Calculated properties

| Crystal | Symmetry | Theory | Formation energy [eV per atom] |
|---|---|---|---|
| TbPrH2Cl4 | P-6m2 | r²SCAN+rVV10 | -2.1 |
| Nb4Ag2O11 | R-3c | r²SCAN | -2.4 |
| NpCrAgO6 | P-31c | r²SCAN+U | -1.9 |
| As2Te2Se | R-3m | r²SCAN+rVV10 | 0.0 |
| RbH2Cl3 | C2/c | r²SCAN | -1.2 |
| Bi2InRb3 | Ibam | r²SCAN+rVV10 | -0.5 |
| SnAl3Pt4Ca2 | P-4m2 | r²SCAN | -1.0 |
| PuScCa2N4 | P2/m | r²SCAN | -1.5 |